Calculated properties

crystal	system	functional	remark	result
α-In<sub>2</sub>Se<sub>3</sub>-type monolayer Al<sub>2</sub>SeTe<sub>2</sub> (Se-Al-Te-Al-Te, bottom to top)	the polar form is the one with its fourfold metal below, in the reversed form with its fourfold metal above, on the polar form's lattice	r²SCAN	not checked against measurements	VB edge position relative to E<sub>vac</sub> on the upper side -4.362 eV; CBM vs. vacuum (top surface) -3.061 eV
bilayer of PtSSe (Se-Pt-S from the bottom) on PtSSe (S-Pt-Se from the bottom) in AbC AcB stacking	sites lettered from the bottom, anions in capitals	r2SCAN+rVV10	not checked against measurements	E<sub>VBM</sub> − E<sub>vac</sub> (top-side vacuum, k at 0.25 of Γ→K) -6.329 eV; VBM weight on layer 1 from the bottom 53 %; VBM weight on layer 2 from the bottom 47 %; conduction band edge at a fraction 0.50 of the Γ→M path, referenced to the vacuum level above the slab -5.043 eV; layer 1 character of the conduction-band minimum (bottom layer = 1) 45 %; layer 2 character of the conduction-band minimum (bottom layer = 1) 55 %
an antiparallel bilayer of GaSe-type AlSe on GaSe in AbbA BaaB stacking	sites lettered from the bottom, anions in capitals, strained to a common lattice	optB86b-vdW	not checked against measurements	VB edge position relative to E<sub>vac</sub> on the upper side -5.691 eV; CBM vs. vacuum (top surface) -4.028 eV